Simulation summary

PuIr3B2 in P6/mmm by PBEsol -> C13 206.3 GPa, C33 426.8 GPa, C44 158.2 GPa, highest spin magnetic moment among all atomic sites 4.798 μB, Voigt-Reuss-Hill Poisson ratio ν_VRH 0.284, longitudinal acoustic velocity (polycrystalline average) 5.064 km s⁻¹